{"compound": "low-density amorphous SiO₂ with a single Ga interstitial", "system": "in charge state +1, mean value across supercells", "method": "DD-PBE0 on r2SCAN geometries", "remark": "not checked against measurements; the glass is a bond-switching model", "migration energy barrier to a distance of 10 Å, referenced to the lowest site [eV]": 0.39}
{"compound": "excess La atom in non-crystalline Zr₂Al₂O₇", "system": "in charge state +3, mean value across supercells", "method": "HSE06 on r2SCAN geometries", "remark": "not checked against measurements; a learned potential made the glass; a lower path may be missing", "migration energy barrier to a distance of 10 Å, referenced to the lowest site [eV]": 5.91}
{"compound": "excess Ti atom in non-crystalline Al₂O₃", "system": "in charge state +3, mean value across supercells", "method": "r2SCAN", "remark": "not checked against measurements; a learned potential made the glass; a lower path may be missing", "migration energy barrier to a distance of 10 Å, referenced to the lowest site [eV]": 4.20}
{"compound": "single Mn atom inserted into an amorphous SiN:H network with 20 at.% H", "system": "in charge state 0, mean value across supercells", "method": "r2SCAN", "remark": "not checked against measurements; the glass is a bond-switching model; a lower path may be missing; the guest binds to a flaw of the glass in some cells", "migration energy barrier to a distance of 10 Å, referenced to the lowest site [eV]": 2.58}
{"compound": "excess Ni atom in non-crystalline AlN", "system": "in charge state 0, mean value across supercells", "method": "DD-PBE0 on r2SCAN geometries", "remark": "not checked against measurements; a learned potential made the glass; an electronic state is unsure; a lower path may be missing", "migration energy barrier to a distance of 10 Å, referenced to the lowest site [eV]": 2.70}
{"compound": "an extra Ni atom in amorphous In2O3", "system": "charge +2, mean over cells", "method": "DD-PBE0 on r2SCAN geometries", "remark": "not checked against measurements; a learned potential made the glass; charge or spin leaves the guest in some cells; an electronic state is unsure", "migration energy barrier to a distance of 10 Å, referenced to the lowest site [eV]": 2.19}
{"compound": "an extra Mg atom in hydrogenated amorphous carbon (a-C:H) with 36% H", "system": "charge 0, mean over cells", "method": "r2SCAN", "remark": "not checked against measurements; the glass is a bond-switching model; a lower path may be missing; the glass settles at the lowest site, which raises the barrier", "migration energy barrier to a distance of 10 Å, referenced to the lowest site [eV]": 2.44}
{"compound": "one excess Ta atom in organosilicate low-k dielectric (SiCOH) with 1/4 of bridges as CH₂", "system": "in charge state 0, mean value across supercells", "method": "r2SCAN+rVV10 on r2SCAN geometries", "remark": "not checked against measurements; the glass is a bond-switching model; a lower path may be missing", "migration energy barrier to a distance of 10 Å, referenced to the lowest site [eV]": 3.41}
{"compound": "single Ni impurity atom in a borosilicate glass of composition four B to 15 Si", "system": "in charge state 0, mean value across supercells", "method": "PBEsol on r2SCAN geometries", "remark": "not checked against measurements; the glass is a bond-switching model", "migration energy barrier to a distance of 10 Å, referenced to the lowest site [eV]": 1.05}
{"compound": "an extra Ag atom in amorphous SiO2 of ordinary density, built by bond switching", "system": "charge +1, mean over cells", "method": "r2SCAN+rVV10 on r2SCAN geometries", "remark": "not checked against measurements; the glass is a bond-switching model", "migration energy barrier to a distance of 10 Å, referenced to the lowest site [eV]": 0.63}
{"compound": "one excess Co atom in organosilicate low-k dielectric (SiCOH) with 1/4 of bridges as CH₂", "system": "in charge state +1, mean value across supercells", "method": "r2SCAN+rVV10 on r2SCAN geometries", "remark": "not checked against measurements; the glass is a bond-switching model", "migration energy barrier to a distance of 10 Å, referenced to the lowest site [eV]": 0.85}
{"compound": "excess Ni atom in non-crystalline Al₃O₃N", "system": "in charge state 0, mean value across supercells", "method": "HSE06 on r2SCAN geometries", "remark": "not checked against measurements; a learned potential made the glass; a lower path may be missing", "migration energy barrier to a distance of 10 Å, referenced to the lowest site [eV]": 2.22}
{"compound": "excess Ir atom dissolved in porous OSG (SiCOH) at two methyl groups per three Si", "system": "in charge state 0, mean value across supercells", "method": "r2SCAN", "remark": "not checked against measurements; the glass is a bond-switching model; a saddle is unconfirmed", "migration energy barrier to a distance of 10 Å, referenced to the lowest site [eV]": 2.04}